Computed values

an interstitial O2 molecule in a-InGaO with In:Ga = 1:5 (EF at the CBM, relative to O2 gas) was studied in DFT (r2SCAN) (remark: a learned potential made the glass; not checked against measurements, and a related check on crystals missed; without dispersion), where its standard deviation of the formation energy across sites adjacent to voids in charge state 0 equals 0.29 eV, its standard deviation of the formation energy across sites adjacent to voids in charge state -1 equals 0.32 eV and its standard deviation of the formation energy across sites adjacent to voids in charge state -2 equals 0.35 eV.

the gas-phase ion-pair formation e⁻ + Si(NH2)(NMe2) → Si(NH2)⁻ + NMe2⁺ (rearranged) + e⁻ was studied in B2GP-PLYP-D3(BJ)//ωB97X-D3(BJ) (remark: not checked against measurements; a ground state's spin is unsure), where its thermodynamic threshold (T = 0 K) equals 9.52 eV.

Within hybrid DFT (HSE06), a near-interface Si vacancy in Si3N4/Si(111) (1.7 Å from interface 1 into the Si, bonded to 4 Si atoms) (remark: one site in one model; the defect moves or rebonds away from this site; this method missed its lab check) is found to have an isotropic part of the 29Si hyperfine tensor at the atom with the largest spin, charge state +1 of -250.9 MHz.

The band of the symmetric Ru-O stretch of O bonded to Hf and two Ru (one mode per cell) at the reacting site after the step HfCl4 → HfCl3* + Cl* on Ru(0001), with a quarter layer of O in hcp hollows (2×2) (1.0 nm² cell) was studied in r²SCAN+rVV10 (remark: such values missed their lab check in r2SCAN+rVV10; the product may have lower forms), where its harmonic frequency equals 384 cm-1.

F migration by the interstitial mechanism in Ti2AlC [P63/mmc] (in the slowest direction, along [001]) was studied in r²SCAN+rVV10 + harmonic transition-state theory on rescaled r²SCAN geometries and vibrations (remark: not checked against measurements; one saddle of the network is mostly a move of host atoms, with an assumed prefactor), where its base-10 logarithm of the diffusivity D (m²/s) at 100 °C equals -76.3, its base-10 logarithm of the diffusivity D (m²/s) at 400 °C equals -44.7, its base-10 logarithm of the diffusivity D (m²/s) at 800 °C equals -30.0, its diffusion activation energy Q (from the slope of the Arrhenius plot at 400 °C) equals 5.24 eV and its base-10 logarithm of the Arrhenius prefactor for diffusion in m²/s at 400 °C equals -5.4.

Within r²SCAN+rVV10, the band of the Ge-H stretch of GeH bonded to three Ge (4 modes per cell) at the reacting site after the step Ge-H* + MoO2Cl2 → Ge-MoO2Cl* + HCl on Ge(111), with one H on each top Ge atom (1.2 nm² cell) (remark: the product may have lower forms) is found to have a harmonic wave number of the lowest-energy mode in the band of 2059 cm-1 and a max. harmonic freq. in the band of 2076 cm-1.

The Hf_Ga–Li_Ga center in monoclinic Ga2O3 (ground-state structure at each charge state q) was studied in HSEsol (remark: not checked against measurements), where its V_rel (q = -1, EF = VBM) equals 10.0 Å3, its relaxation volume in charge state -1 with the Fermi level at the conduction band minimum equals 2.9 Å3, its gradient of formation energy against tensile biaxial strain, (001) plane, charge -1, p-type limit (EF at VBM) equals -141 meV/% and its linear coefficient of E_f(ε) for uniaxial stress in the [100] direction, ε > 0 in tension, charge state -1, εF at the VBM equals -38 meV/%.

an adsorbed antimony cluster of 3 atoms on clean NiAl(110) (lowest-energy structure found, unreacted with the surface) was studied in RPBE (remark: the same calculation in r2SCAN+rVV10 missed its lab check), where its energy gain per atom on clustering of isolated adatoms (positive if clustering is favorable) equals 0.07 eV, its ΔE for detaching one adatom to infinite separation on the surface equals 0.13 eV and its binding energy per atom relative to free atoms (positive = bound) equals 3.06 eV.

Within LAK on r²SCAN geometries, an In atom (bonded to 6 O; 3.40 Å from the defect) at interstitial H (charge -1; as H on metal; nearest metals Ga at 1.6 Å, In at 2.0 Å, In at 3.1 Å, In at 3.3 Å and In at 3.4 Å) in a-InGaZnO (In:Ga:Zn = 4:1:1) (remark: such values missed their lab check, which had only other elements; a learned potential made the glass; usually not the lowest form at this charge; includes a lasting rearrangement of the glass) is found to have a ¹¹⁵In C_Q of -336 MHz.

The Sn_Ga–Zn_Ga center in InGaZnO4 [P2/m, no. 10] (ordered cation arrangement, net magnetization 1 μB (q = +1), 0 μB (q = 0)) was studied in DD-r²SCAN (remark: from an extrapolated curve; such values missed their lab check), where its relaxation energy in charge state +1, from the equilibrium geometry of charge state 0 equals 0.95 eV and its HR factor, q = +1, starting at the q = 0 geometry equals 31.

Within HSE06 on r²SCAN geometries, an O atom (neighbours Ga at 1.82 Å (which has 3 O), Zn at 1.92 Å (4 O), Zn at 1.96 Å (4 O); 3.21 Å from the defect) at an O vacancy holding one H (charge 0; as H on metal; the missing O was bonded to 1 Ga and 2 Zn; nearest metals Zn at 1.6 Å, Ga at 1.9 Å, Zn at 1.9 Å, Zn at 3.1 Å and Zn at 3.5 Å) in amorphous GaZnO_x (Ga/Zn = 1/5) (remark: a learned potential made the glass; it may ionize in a larger cell; this form is never the stable one in HSE06) is found to have a local s spin magnetization inside the PAW sphere of 0.006 electrons and a p-projected spin density integrated over the atomic PAW sphere of 0.062 electrons.

Within DFT (r2SCAN), one excess Pd atom in CoSi2 [Fm-3m, no. 225] (occupying a Co site after displacing its Co atom) is found to have a displacement of the Pd atom from the nearest ideal Co lattice site of 0.03 Å.

a-In-Ga-Zn-O (In:Ga:Zn = 2:1:2) containing an O_i defect (where the defect of charge 0 is a peroxide species, first O coordinated to Ga at 1.88 Å and In at 2.24 Å, second to In at 2.19 and 2.24 Å, EF at the bottom of the conduction band, with respect to 1/2 O2) was studied in HISS (remark: a learned potential made the glass; not checked against measurements, and a related check on crystals missed; one site in one model; includes a lasting rearrangement of the glass), where its formation energy of the defect in the -2 charge state equals -1.63 eV.

Vacancy-mediated Sb diffusion in Zr [P63/mmc, no. 194] (substitutional on the Zr site, paired with V_Zr) was studied in DFT (r2SCAN), where its magnetic moment of the antimony atom in the minimum-energy configuration equals 0 μB, its relaxation volume in the lowest-energy state equals -15.0 Å3 and its minimum Sb-Zr distance in the ground state equals 3.10 Å.

Within hybrid DFT (HSE06), the La_Hf–V_O center in ordered Hf0.5Zr0.5O2 [Pc, no. 7] (polar orthorhombic phase, Hf and Zr in alternate (001) planes, charge 0, spin 1/2, on the O site with 2 Hf and 1 Zr at a mean 2.11 Å, about C1 symmetry, nucleus: O with 2 Hf at 2.03 to 2.24 Å and 1 Zr at 2.15 Å, 4.02 Å from the atom with the most spin) is found to have a ¹⁷O Fermi contact term of -7.56 MHz, a ¹⁷O dipolar hyperfine coupling T (A∥ = a_iso + 2T) of -1.99 MHz, a ¹⁷O NQCC of 1.66 MHz, an electric field gradient asymmetry parameter of 0.54, a spin-up minus spin-down electron count in the atom's Voronoi cell of 0.035 electrons and an integrated s spin density inside the atomic PAW sphere of 0.001 electrons.

The ligand transfer F* + SiFCl3 → Cl* + SiF2Cl2, which hands Cl to a top Hf atom (originally bonded to 5 F and 3 O) on HfO2(-111) (monoclinic, fluorinated surface, 18.3 F/nm²) (1.31 nm² supercell) was studied in r²SCAN+rVV10 (remark: other bonds change too; the product has a lower form; the starting site has a lower form; the surface is metastable, as it has a lower form), where its bond distance of the new Cl–Hf bond in the final state equals 2.61 Å.